Calculated properties

r²SCAN+rVV10 predicts that trigonal Tl₆HgO₄ [P-3m1] has a calculated energy gap of 1.07 eV.
PBEsol+DMFT at 600 K, paramagnetic gives tetragonal SrLa₂Cu₂O₆ [I4/mmm] (double counting: following, kelvin: 600) a largest dynamically screened local magnetic moment along a single axis in the paramagnetic phase (DMFT) of 0.8 μ_B and a largest DMFT instantaneous on-site magnetic moment (z component) of 0.92 μ_B.
r²SCAN predicts that hexagonal NpCoP [P-6m2] has an average volume per atom of 17.2 Å^3/atom.
HSE gives rhombohedral BeZr₆Cl₁₂ [R-3] a calculated minimum vertical gap between the valence and conduction bands of 1.66 eV.
r²SCAN+rVV10 predicts that trigonal TlSbAs₂O₆ [P-3m1] has an average volume per atom of 18.8 Å^3/atom.
r²SCAN gives cubic Li₃Ge [Fm-3m] an average volume per atom of 14.9 Å^3/atom.
r²SCAN+U gives rhombohedral Ni₉O₈F₂ [R-3m] a total magnetic moment per atom of 0.00 μ_B/atom.
HSE gives BaReO3N [Pnma] a total magnetic moment per atom of 0.00 μ_B/atom.
GGA-PBE gives UPt4In [F-43m] a total magnetic moment per atom of 0.00 μ_B/atom.
GGA-PBE gives monoclinic MnFe₂CoB₄ [Pm] a maximum magnetic moment on an individual atom of 1.59 μ_B, a saturation magnetic polarisation J_s of 0.78 T, a modulus of the electron spin polarization P(E_F) of 71 % and a lowest energy among non-FM spin configurations, referenced to FM of 5 meV per magnetic atom.
r²SCAN predicts that hexagonal Zr₅AgSb₃ [P6₃/mcm] has a crystal density of 7.99 g/cm3, a formation energy with respect to competing phases of -13 meV per atom, a crystal binding energy relative to isolated atoms of 5.04 eV/atom and a D(E_F) of 0.49 per eV per atom.
the Bethe-Salpeter equation (on r²SCAN's bands) gives orthorhombic TlBaPO₄ [Pnma] a Bethe-Salpeter binding energy E_b of the first singlet exciton of 0.844 eV, an E(first bright exciton) − E(S_1) of 26 meV, an E(first non-dark singlet) − E(S_1) of 26 meV, a total oscillator strength per unit volume of the lowest-energy bright exciton of 3.19 per nm³, a lowest bright exciton oscillator strength for optimally polarised light of 9.6 per nm³ and a singlet–triplet exchange splitting of the lowest exciton of 538.5 meV.